Q: What does transition-state theory on ωB97M-V//r2SCAN+rVV10 give for the ligand transfer F* + Zn(CH3)2 → CH3* + ZnF(CH3), which hands CH3 to a top Si atom (originally bonded to 3 O and 1 F) on amorphous SiO2 with 4.1 F per nm² (1.45 nm² cell) (remark: r2SCAN+rVV10 missed its lab check on barriers; one patch of a glass that a learned potential made; the surface is metastable, as it has a lower form)?
A: The log10 of the reaction rate per free site (s⁻¹) from the gas at 1 Torr and 150 °C is -13.0, the log10 of the reaction rate per free site (s⁻¹) from the gas at 1 Torr and 250 °C is -10.3, the log10 of the reaction rate per free site (s⁻¹) from the gas at 1 Torr and 350 °C is -8.4, the log10 of the first-order rate constant in s⁻¹ for reaction of the adsorbed reactant at 150 °C is -6.5, the log10 of the first-order rate constant in s⁻¹ for reaction of the adsorbed reactant at 250 °C is -3.0 and the log10 of the first-order rate constant in s⁻¹ for reaction of the adsorbed reactant at 350 °C is -0.7.